HgZnTe2 [P-4m2] by DFT-LDA → lowest optical phonon at the zone centre (negative if imaginary) 32.01 cm⁻¹